Calculated properties

When MgHfO3 in Cmce, no. 64 is calculated with MACE-MPA-0 (machine-learned potential), the formation energy is -3.29 eV/atom.

We ran PBE0 on Cs2PtI3F3 in Fmm2, no. 42 and found that its calculated band gap is 1.96 eV.